Relaxed structures from a DFT study of interstitial H at the Ga core of the 30° Shockley partial in GaSb (F-43m)

They can include metastable forms and reference structures, such as a clean host or a free molecule. Learned potentials proposed many of the starting structures, and made any amorphous part.

The defect in the perfect supercell (Ga288HSb288, charge -1), relaxed in r2SCAN:
577
Lattice="22.5373 -21.2484 0 22.5373 21.2484 0 0 0 17.3492" pbc="T T T"
Sb 22.538 -18.591 0.001
Ga 25.041 -17.706 0.001
Sb 25.038 -15.051 0.002
Sb 17.529 -15.049 0
Ga 20.033 -14.164 0
Ga 27.541 -14.164 -0.001
Sb 12.521 -11.51 0
Sb 20.032 -11.508 0
Sb 27.549 -11.508 0.001
Ga 15.024 -10.624 0
Ga 22.537 -10.624 -0.001
Sb 15.023 -7.968 0
Sb 22.53 -7.968 -0.001
Ga 10.018 -7.081 -0.001
Ga 17.526 -7.083 0
Ga 25.035 -7.087 -0.001
Sb 10.02 -4.425 0
Sb 17.531 -4.427 0
Sb 25.046 -4.429 0
Sb 32.574 -4.406 0.005
Sb 40.081 -4.423 0
Ga 5.013 -3.54 0.001
Ga 12.524 -3.539 -0.001
Ga 20.036 -3.541 -0.001
Ga 27.554 -3.546 0.001
Sb 5.012 -0.885 0
Sb 12.524 -0.885 0
Sb 20.036 -0.885 0
Sb 27.548 -0.888 0
Sb 35.065 -0.882 -0.001
Sb 42.577 -0.882 0.001
Ga 0.004 0.002 0.001
Ga 7.516 0.002 0.002
Ga 15.028 0.002 -0.001
Ga 22.541 0 -0.001
Ga 37.568 0.005 -0.001
Sb 7.516 2.655 0
Sb 15.027 2.657 -0.001
Sb 22.539 2.656 -0.001
Sb 30.05 2.655 -0.001
Sb 37.565 2.66 0
Ga 10.024 3.542 0.005
Ga 17.53 3.545 -0.001
Ga 25.043 3.542 -0.001
Ga 32.554 3.54 0
Ga 40.069 3.545 0
Sb 17.53 6.2 0
Sb 25.043 6.198 -0.001
Sb 32.554 6.196 0
Ga 12.522 7.085 0.004
Ga 20.034 7.086 0
Ga 27.546 7.084 0
Ga 35.058 7.082 0
Sb 12.549 9.738 0.008
Sb 20.038 9.742 0
Sb 27.548 9.74 0
Ga 15.046 10.643 0.004
Ga 22.541 10.627 0.001
Ga 30.052 10.625 0
Sb 15.083 13.295 0.006
Sb 22.547 13.283 0.001
Sb 30.053 13.281 -0.001
Ga 17.568 14.167 0.018
Ga 25.049 14.167 0.001
Sb 25.047 16.823 0.001
Ga 20.042 17.71 0.002
Sb 30.004 -7.95 0.054
Ga 32.525 -7.051 0.066
Ga 21.285 -17.707 2.169
Sb 21.282 -15.052 2.17
Sb 28.802 -15.046 2.166
Ga 16.276 -14.166 2.169
Ga 23.785 -14.166 2.17
Sb 16.276 -11.51 2.169
Sb 23.784 -11.511 2.17
Sb 31.299 -11.504 2.159
Ga 11.269 -10.624 2.168
Ga 18.78 -10.624 2.168
Ga 26.288 -10.625 2.167
Ga 33.806 -10.619 2.159
Sb 11.268 -7.968 2.167
Sb 18.777 -7.968 2.168
Sb 26.238 -7.97 2.194
Sb 33.832 -7.962 2.178
Ga 13.77 -7.082 2.166
Ga 21.281 -7.083 2.168
Ga 28.729 -7.093 2.187
Ga 36.339 -7.085 2.161
Sb 6.266 -4.426 2.169
Sb 13.775 -4.426 2.168
Sb 21.287 -4.427 2.169
Sb 28.793 -4.431 2.176
Sb 36.318 -4.427 2.167
Ga 8.769 -3.54 2.169
Ga 16.279 -3.54 2.167
Ga 23.793 -3.544 2.168
Ga 31.301 -3.539 2.166
Ga 38.82 -3.543 2.167
Sb 1.258 -0.882 2.17
Sb 8.769 -0.885 2.17
Sb 16.279 -0.885 2.168
Sb 23.792 -0.886 2.168
Sb 31.297 -0.883 2.172
Sb 38.818 -0.886 2.168
Ga 3.761 0.004 2.169
Ga 11.274 -0.001 2.171
Ga 18.783 0.002 2.168
Ga 26.297 0 2.167
Ga 33.805 -0.004 2.167
Ga 41.32 0 2.169
Sb 3.761 2.659 2.169
Sb 11.274 2.651 2.172
Sb 18.783 2.658 2.168
Sb 26.294 2.656 2.168
Sb 33.806 2.654 2.169
Sb 41.319 2.656 2.169
Ga 6.265 3.548 2.167
Ga 13.778 3.539 2.172
Ga 21.287 3.543 2.168
Ga 28.799 3.541 2.168
Ga 36.309 3.541 2.169
Sb 13.773 6.192 2.17
Sb 21.287 6.199 2.168
Sb 28.798 6.198 2.168
Sb 36.309 6.197 2.169
Ga 8.772 7.089 2.162
Ga 16.276 7.086 2.169
Ga 23.791 7.085 2.168
Ga 31.302 7.082 2.168
Sb 16.286 9.742 2.171
Sb 23.794 9.741 2.168
Sb 31.303 9.739 2.168
Ga 18.79 10.626 2.173
Ga 26.297 10.626 2.169
Sb 18.812 13.282 2.182
Sb 26.301 13.282 2.169
Ga 21.308 14.168 2.178
Ga 28.803 14.167 2.169
Sb 21.296 16.824 2.171
Ga 23.797 17.71 2.17
Sb 22.54 -18.59 4.338
Ga 25.045 -17.703 4.337
Sb 17.527 -15.053 4.338
Sb 25.044 -15.048 4.337
Ga 20.03 -14.166 4.338
Ga 27.55 -14.159 4.335
Sb 12.52 -11.51 4.337
Sb 20.029 -11.511 4.338
Sb 27.548 -11.504 4.335
Ga 15.023 -10.625 4.337
Ga 22.533 -10.625 4.339
Ga 30.056 -10.617 4.333
Sb 15.019 -7.969 4.335
Sb 22.51 -7.969 4.349
Sb 30.041 -7.962 4.332
Ga 10.02 -7.082 4.337
Ga 17.52 -7.083 4.333
Ga 32.556 -7.089 4.333
Sb 10.021 -4.426 4.338
Sb 17.529 -4.427 4.336
Sb 25.041 -4.425 4.34
Sb 32.554 -4.43 4.334
Sb 40.072 -4.427 4.338
Ga 5.015 -3.538 4.338
Ga 12.525 -3.542 4.338
Ga 20.034 -3.54 4.336
Ga 27.548 -3.536 4.338
Ga 35.059 -3.547 4.335
Sb 5.014 -0.882 4.338
Sb 12.526 -0.887 4.339
Sb 20.035 -0.884 4.336
Sb 27.544 -0.879 4.341
Sb 35.058 -0.889 4.336
Sb 42.574 -0.885 4.338
Ga 0.003 0.002 4.338
Ga 7.518 0.005 4.337
Ga 15.03 -0.001 4.338
Ga 22.539 0.001 4.335
Ga 30.05 0.004 4.34
Ga 37.562 -0.003 4.336
Sb 7.517 2.66 4.337
Sb 15.029 2.653 4.34
Sb 22.539 2.657 4.336
Sb 30.048 2.66 4.339
Sb 37.561 2.654 4.338
Ga 10.022 3.547 4.337
Ga 17.532 3.543 4.338
Ga 25.042 3.544 4.335
Ga 32.554 3.54 4.337
Ga 40.065 3.54 4.338
Sb 10.019 6.202 4.335
Sb 17.531 6.198 4.337
Sb 25.043 6.2 4.336
Sb 32.553 6.197 4.337
Ga 12.523 7.087 4.337
Ga 20.035 7.083 4.338
Ga 27.547 7.085 4.336
Ga 35.056 7.082 4.337
Sb 12.52 9.742 4.332
Sb 20.041 9.739 4.34
Sb 27.549 9.74 4.336
Ga 15.026 10.625 4.336
Ga 22.544 10.625 4.339
Ga 30.053 10.625 4.337
Sb 15.034 13.281 4.34
Sb 22.556 13.281 4.343
Sb 30.055 13.281 4.337
Ga 17.539 14.164 4.34
Ga 25.055 14.169 4.34
Sb 25.05 16.824 4.338
Ga 20.038 17.707 4.338
Ga 25.007 -7.082 4.357
Ga 21.286 -17.706 6.506
Sb 21.286 -15.05 6.506
Sb 28.8 -15.046 6.506
Ga 16.273 -14.168 6.506
Ga 23.791 -14.163 6.506
Sb 16.272 -11.512 6.506
Sb 23.79 -11.507 6.506
Sb 31.302 -11.504 6.506
Ga 11.269 -10.624 6.506
Ga 18.775 -10.626 6.506
Ga 26.296 -10.621 6.506
Sb 11.27 -7.968 6.506
Sb 18.757 -7.97 6.506
Sb 26.291 -7.965 6.506
Sb 33.799 -7.969 6.506
Ga 13.773 -7.084 6.506
Ga 21.253 -7.081 6.506
Ga 28.806 -7.087 6.506
Ga 36.308 -7.087 6.506
Sb 6.268 -4.424 6.506
Sb 13.776 -4.429 6.506
Sb 21.282 -4.425 6.506
Sb 28.797 -4.428 6.506
Sb 36.311 -4.429 6.506
Ga 8.77 -3.538 6.506
Ga 16.28 -3.543 6.506
Ga 23.789 -3.538 6.506
Ga 31.304 -3.547 6.506
Ga 38.816 -3.545 6.506
Sb 1.257 -0.883 6.506
Sb 8.77 -0.882 6.506
Sb 16.282 -0.888 6.506
Sb 23.788 -0.882 6.506
Sb 31.301 -0.888 6.506
Sb 38.815 -0.888 6.506
Ga 3.761 0.004 6.506
Ga 11.274 0.003 6.506
Ga 18.785 0.001 6.506
Ga 26.292 0.008 6.506
Ga 33.806 -0.004 6.506
Ga 41.319 -0.001 6.506
Sb 3.76 2.66 6.506
Sb 11.273 2.658 6.506
Sb 18.784 2.656 6.506
Sb 26.292 2.663 6.506
Sb 33.805 2.653 6.506
Sb 41.319 2.655 6.506
Ga 6.265 3.547 6.506
Ga 13.777 3.544 6.506
Ga 21.288 3.541 6.506
Ga 28.797 3.547 6.506
Ga 36.308 3.538 6.506
Sb 13.775 6.199 6.506
Sb 21.288 6.197 6.506
Sb 28.797 6.202 6.506
Sb 36.307 6.195 6.506
Ga 8.769 7.089 6.506
Ga 16.279 7.085 6.506
Ga 23.792 7.083 6.506
Ga 31.302 7.083 6.506
Sb 16.279 9.74 6.506
Sb 23.797 9.739 6.506
Sb 31.303 9.739 6.506
Ga 11.273 10.624 6.506
Ga 18.784 10.624 6.506
Ga 26.3 10.626 6.506
Sb 18.794 13.281 6.506
Sb 26.308 13.281 6.506
Ga 21.296 14.167 6.506
Ga 28.808 14.168 6.506
Sb 21.293 16.823 6.506
Ga 23.796 17.71 6.506
Sb 22.54 -18.59 8.674
Ga 25.045 -17.703 8.675
Sb 17.526 -15.053 8.674
Sb 25.044 -15.048 8.675
Ga 20.03 -14.166 8.673
Ga 27.55 -14.159 8.677
Sb 12.52 -11.51 8.675
Sb 20.029 -11.511 8.673
Sb 27.548 -11.504 8.676
Ga 15.023 -10.625 8.675
Ga 22.533 -10.625 8.673
Ga 30.056 -10.617 8.679
Sb 15.019 -7.969 8.677
Sb 22.51 -7.969 8.663
Sb 30.041 -7.962 8.68
Ga 10.02 -7.082 8.675
Ga 17.52 -7.083 8.679
Ga 25.007 -7.082 8.655
Ga 32.556 -7.089 8.679
Sb 10.021 -4.426 8.674
Sb 17.53 -4.427 8.676
Sb 25.041 -4.425 8.672
Sb 32.554 -4.43 8.678
Sb 40.072 -4.427 8.674
Ga 5.015 -3.538 8.674
Ga 12.525 -3.542 8.674
Ga 20.034 -3.54 8.676
Ga 27.548 -3.535 8.674
Ga 35.059 -3.547 8.677
Sb 5.014 -0.882 8.674
Sb 12.526 -0.887 8.673
Sb 20.035 -0.885 8.676
Sb 27.544 -0.879 8.671
Sb 35.058 -0.889 8.675
Sb 42.574 -0.885 8.674
Ga 0.003 0.002 8.674
Ga 7.518 0.005 8.674
Ga 15.03 -0.001 8.673
Ga 22.539 0.001 8.676
Ga 30.05 0.004 8.672
Ga 37.562 -0.004 8.675
Sb 7.517 2.66 8.675
Sb 15.029 2.653 8.672
Sb 22.539 2.657 8.676
Sb 30.048 2.659 8.673
Sb 37.561 2.654 8.674
Ga 10.022 3.547 8.675
Ga 17.532 3.543 8.674
Ga 25.043 3.544 8.676
Ga 32.553 3.54 8.675
Ga 40.065 3.54 8.674
Sb 10.019 6.201 8.676
Sb 17.531 6.198 8.675
Sb 25.043 6.2 8.676
Sb 32.553 6.197 8.675
Ga 12.524 7.087 8.675
Ga 20.035 7.083 8.674
Ga 27.547 7.085 8.676
Ga 35.056 7.082 8.675
Sb 12.52 9.742 8.68
Sb 20.041 9.739 8.672
Sb 27.549 9.741 8.675
Ga 15.026 10.625 8.675
Ga 22.544 10.625 8.673
Ga 30.053 10.625 8.675
Sb 15.034 13.281 8.672
Sb 22.556 13.281 8.669
Sb 30.056 13.281 8.675
Ga 17.538 14.164 8.672
Ga 25.056 14.168 8.671
Sb 25.05 16.824 8.674
Ga 20.038 17.707 8.674
Ga 21.285 -17.707 10.842
Sb 21.282 -15.052 10.842
Sb 28.802 -15.046 10.846
Ga 16.276 -14.166 10.843
Ga 23.785 -14.166 10.842
Sb 16.276 -11.51 10.843
Sb 23.784 -11.511 10.842
Ga 11.269 -10.624 10.844
Ga 18.78 -10.624 10.843
Ga 26.288 -10.625 10.845
Sb 11.268 -7.968 10.845
Sb 18.776 -7.969 10.844
Sb 26.237 -7.97 10.817
Sb 33.831 -7.963 10.835
Ga 13.77 -7.082 10.845
Ga 21.28 -7.083 10.844
Ga 28.728 -7.092 10.822
Sb 6.266 -4.426 10.843
Sb 13.775 -4.426 10.844
Sb 21.287 -4.427 10.843
Sb 28.792 -4.431 10.835
Sb 36.318 -4.427 10.845
Ga 8.769 -3.54 10.843
Ga 16.279 -3.54 10.844
Ga 23.793 -3.544 10.844
Ga 31.301 -3.54 10.846
Ga 38.821 -3.542 10.845
Sb 1.258 -0.882 10.842
Sb 8.769 -0.885 10.842
Sb 16.279 -0.885 10.844
Sb 23.792 -0.886 10.844
Sb 31.297 -0.883 10.84
Sb 38.818 -0.886 10.844
Ga 3.761 0.004 10.843
Ga 11.274 -0.001 10.841
Ga 18.783 0.002 10.844
Ga 26.297 0 10.844
Ga 33.805 -0.004 10.845
Ga 41.32 0 10.843
Sb 3.761 2.659 10.843
Sb 11.274 2.651 10.84
Sb 18.783 2.657 10.844
Sb 26.294 2.656 10.844
Sb 33.806 2.654 10.843
Sb 41.319 2.656 10.842
Ga 6.265 3.548 10.844
Ga 13.778 3.539 10.84
Ga 21.287 3.543 10.844
Ga 28.799 3.541 10.844
Ga 36.309 3.541 10.843
Sb 13.773 6.192 10.841
Sb 21.287 6.199 10.844
Sb 28.798 6.198 10.844
Sb 36.309 6.197 10.843
Ga 8.772 7.089 10.849
Ga 16.276 7.086 10.843
Ga 23.791 7.085 10.844
Ga 31.302 7.082 10.844
Sb 16.286 9.742 10.84
Sb 23.794 9.741 10.843
Sb 31.303 9.739 10.844
Ga 18.79 10.626 10.839
Ga 26.297 10.626 10.843
Sb 18.812 13.282 10.83
Sb 26.301 13.282 10.843
Ga 21.308 14.168 10.834
Ga 28.803 14.167 10.843
Sb 21.296 16.824 10.841
Ga 23.797 17.71 10.842
Sb 31.299 -11.504 10.853
Ga 33.806 -10.619 10.853
Ga 36.338 -7.085 10.851
Ga 32.523 -7.053 12.947
Sb 22.539 -18.591 13.011
Ga 25.041 -17.706 13.011
Sb 25.038 -15.051 13.01
Sb 17.529 -15.049 13.011
Ga 20.033 -14.164 13.011
Ga 27.541 -14.164 13.013
Sb 12.521 -11.51 13.012
Sb 20.032 -11.509 13.012
Sb 27.549 -11.508 13.01
Ga 15.024 -10.624 13.012
Ga 22.537 -10.624 13.013
Ga 30.055 -10.609 13.032
Sb 15.023 -7.968 13.012
Sb 22.53 -7.968 13.013
Sb 30.002 -7.95 12.956
Ga 10.018 -7.081 13.013
Ga 17.526 -7.083 13.012
Ga 25.035 -7.087 13.013
Sb 10.02 -4.426 13.012
Sb 17.531 -4.427 13.012
Sb 25.046 -4.429 13.012
Sb 32.573 -4.408 13.008
Sb 40.081 -4.423 13.012
Ga 5.013 -3.54 13.011
Ga 12.524 -3.54 13.012
Ga 20.036 -3.541 13.012
Ga 27.555 -3.546 13.011
Ga 35.083 -3.537 13.023
Sb 5.012 -0.885 13.011
Sb 12.524 -0.885 13.012
Sb 20.036 -0.885 13.012
Sb 27.548 -0.888 13.012
Sb 35.065 -0.882 13.013
Sb 42.577 -0.882 13.011
Ga 0.004 0.002 13.01
Ga 7.516 0.002 13.01
Ga 15.028 0.002 13.012
Ga 22.541 0 13.012
Ga 30.052 -0.002 13.014
Ga 37.567 0.005 13.012
Sb 7.516 2.655 13.012
Sb 15.027 2.657 13.013
Sb 22.539 2.656 13.012
Sb 30.05 2.655 13.012
Sb 37.565 2.66 13.011
Ga 10.023 3.542 13.007
Ga 17.53 3.545 13.012
Ga 25.043 3.542 13.012
Ga 32.554 3.54 13.012
Ga 40.069 3.545 13.011
Sb 10.014 6.191 13.018
Sb 17.53 6.2 13.012
Sb 25.043 6.199 13.012
Sb 32.554 6.196 13.012
Ga 12.522 7.085 13.007
Ga 20.034 7.086 13.012
Ga 27.546 7.084 13.012
Ga 35.058 7.082 13.012
Sb 12.549 9.737 13.004
Sb 20.038 9.742 13.011
Sb 27.548 9.74 13.012
Ga 15.046 10.643 13.007
Ga 22.541 10.627 13.011
Ga 30.052 10.625 13.012
Sb 15.082 13.296 13.006
Sb 22.547 13.282 13.011
Sb 30.053 13.281 13.012
Ga 17.568 14.167 12.994
Ga 25.049 14.168 13.011
Sb 25.047 16.823 13.011
Ga 20.042 17.71 13.01
Ga 21.292 -17.698 15.18
Sb 28.76 -15.097 15.18
Sb 21.288 -15.045 15.18
Ga 16.276 -14.165 15.18
Ga 23.791 -14.16 15.181
Sb 31.289 -11.584 15.18
Sb 16.276 -11.51 15.18
Sb 23.792 -11.506 15.181
Ga 11.269 -10.624 15.18
Ga 18.78 -10.624 15.18
Ga 26.298 -10.621 15.181
Sb 32.699 -8.361 15.182
Sb 11.27 -7.968 15.181
Sb 18.776 -7.968 15.18
Sb 26.295 -7.965 15.18
H 34.951 -7.562 15.184
Ga 13.773 -7.082 15.181
Ga 21.279 -7.084 15.18
Ga 28.814 -7.103 15.18
Ga 36.422 -7.044 15.181
Sb 6.265 -4.425 15.181
Sb 13.775 -4.427 15.181
Sb 21.288 -4.427 15.18
Sb 28.8 -4.438 15.181
Sb 36.363 -4.401 15.18
Ga 31.306 -3.552 15.181
Ga 8.768 -3.538 15.18
Ga 16.28 -3.541 15.18
Ga 23.795 -3.545 15.18
Ga 38.842 -3.511 15.181
Sb 1.249 -0.893 15.18
Sb 8.768 -0.883 15.18
Sb 16.28 -0.885 15.18
Sb 23.792 -0.887 15.18
Sb 31.304 -0.892 15.18
Sb 38.835 -0.862 15.18
Ga 3.75 -0.013 15.18
Ga 11.272 0.004 15.18
Ga 18.784 0.001 15.18
Ga 26.297 -0.002 15.18
Ga 33.807 -0.003 15.18
Ga 41.334 0.016 15.18
Sb 3.741 2.636 15.181
Sb 11.271 2.657 15.181
Sb 18.783 2.657 15.18
Sb 26.295 2.655 15.18
Sb 33.806 2.654 15.18
Sb 41.327 2.668 15.181
Ga 6.241 3.511 15.181
Ga 13.774 3.547 15.181
Ga 21.287 3.543 15.18
Ga 28.799 3.542 15.181
Ga 36.31 3.541 15.18
Sb 13.773 6.202 15.18
Sb 21.286 6.199 15.18
Sb 28.798 6.198 15.181
Sb 36.31 6.197 15.18
Ga 8.711 7.035 15.18
Ga 16.276 7.088 15.18
Ga 23.79 7.085 15.18
Ga 31.302 7.082 15.18
Sb 16.284 9.744 15.18
Sb 23.793 9.741 15.18
Sb 31.303 9.739 15.181
Ga 11.279 10.545 15.18
Ga 18.786 10.628 15.181
Ga 26.296 10.626 15.18
Sb 18.796 13.284 15.181
Sb 26.299 13.282 15.18
Ga 21.294 14.165 15.181
Ga 28.802 14.168 15.18
Sb 21.29 16.82 15.18
Ga 23.791 17.702 15.181
Ga 30.055 -10.61 17.329
Ga 35.084 -3.536 17.338
Ga 30.052 -0.002 17.347
Sb 10.014 6.191 17.343
